{"compound": "barium niobium manganese arsenide (BaNbMnAs₂)", "space_group": "I-4m2", "system": "(100) facet, 4.0-Å-thick slab", "method": "PET-OMat-S (machine-learned potential)", "surface energy [J/m2]": 1.00}
{"compound": "HgMg₃S₂Se₂ (11-20) surface", "space_group": "P3m1", "system": "6.2-Å-thick slab", "method": "PBEsol", "surface energy [J/m2]": 0.47}
{"compound": "tungsten molybdenum silicide (W₂MoSi₆)", "space_group": "Fmmm", "system": "(100) facet, 6.8-Å-thick slab", "method": "PBEsol", "surface energy [J/m2]": 2.51}
{"compound": "intermetallic PtCuAl₃ (11-20) surface", "space_group": "P3m1", "system": "6.4-Å-thick slab", "method": "PET-MAD-S 1.6 (machine-learned potential)", "surface energy [J/m2]": 1.42}